Calculations on BiLuH2O2S2 [Pm] with BLYP yield an electron effective mass of 0.63 electron masses.
With r2SCAN+SOC, we obtain for Cu2Hf2GeSiAs2 [P-4m2] a density of states within about 0.2 eV of the Fermi level of 0.154 states/eV per atom.
Calculations on Pt2RuTiSi5 [P3m1] (uniaxial strain ε = +1.5% along [0001]) with LAK yield a density of states within about 0.2 eV of the Fermi level of 0.324 states/eV per atom.
With r2SCAN meta-GGA, we obtain for melilite-type CdBa2Ge2O7 a density of 5.133 g/cm³, a mean distance to the nearest neighbour of 1.951 Å, a lattice constant a of 8.674 Å, a lattice constant c of 5.540 Å and a mean distance from the Cd site to its 4 nearest neighbours of 2.173 Å.